Simulation summary

DFT-r2SCAN predicts that Al→Ru substitution (Al in place of Ru) at the Σ3 (112)[1-10] symmetric tilt GB in CsCl-structure RuAl (occupying an Ru lattice site 1.3 Å away from the interface plane, one antisite in 0.87 nm²) (remark: not checked against measurements; the host has moments that may be an artifact) has a segregation energy from substitutional solution in the RuAl bulk (negative when the solute is bound) of -0.51 eV.

RPBE gives Ni on the Al site at the metastable RuAl(110)‖O-terminated α-quartz SiO2(0001) coincidence interface (1 solute per 1.26 nm², 10:6 surface unit cell match, twist angle 0°, SiO2 strain 1.1% and -1%) (remark: not checked against measurements; an idealized interface, with no sites tried inside the SiO2; the partner has distorted; the clean interface may be only metastable; the host has moments that may be an artifact; the interface was relaxed in a higher electronic state) an E_seg at the most stable segregation site, relative to a substitutional site in bulk RuAl (negative if bound) of -0.30 eV.